transition-state theory on HSE06-D3(BJ)//r²SCAN+rVV10 gives H2O adsorbed on a full inhibitor layer of 1-octanethiol (bound by OctSH + OH* → C8H17S* + H2O; 4.2 per nm²) on a-HfO2 (6.7 OH/nm²) (in-plane cell area 1.19 nm²) (remark: r2SCAN+rVV10 missed its lab check on layers' densities and losses; one patch of a glass that a learned potential made) an Arrhenius activation energy of molecular desorption at 250 °C of 0.90 eV, a log10[k_des,mol (s⁻¹)] at 150 °C of 5.9, a log10[k_des,mol (s⁻¹)] at 250 °C of 8.0, a log10[k_des,mol (s⁻¹)] at 350 °C of 9.4 and a log10[k_des,mol (s⁻¹)] at 450 °C of 10.3.